DFT results

With SevenNet-l3i5 (machine-learned potential), we obtain for ruthenium copper phosphide (RuCuP) (F-43m) a wavenumber of the lowest-lying optical phonon at the Brillouin zone centre (negative if imaginary) of 185.5 1/cm.

Calculations on Pt₂CuAu intermetallic (I4/mmm) with PET-OMAD-S (machine-learned potential) (remark: without LO-TO splitting) yield an ω_max(Γ) of 192 1/cm.

With DFT (PBEsol), we obtain for scandium titanium oxide (ScTiO) (P4/nmm) an E_f of -2.06 eV/atom.

With DFT (PBEsol), we obtain for MnOsAl (P4/nmm) (+2% uniaxial strain along [100]) an atomic volume of 12.5 Å³/atom.

With DFT (PBEsol), we obtain for cesium rubidium cadmium phosphide (Cs₂Rb₂CdP₂) (R-3m) a θD from the mean sound velocity of 131.6 K.

Calculations on AlScCO (P6₃mc) (uniaxial [1-100] strain of +1.6%) with DD-RSH-CAM yield a calculated band gap of 2.40 eV.

Calculations on cadmium zinc sulfide (Cd₄ZnS₅) (R3m) with TM yield a calculated band gap of 1.26 eV.

With PET-OMAD-S (machine-learned potential), we obtain for Ba3SrZn4In4 (Pm) an E_f of -0.35 eV/atom.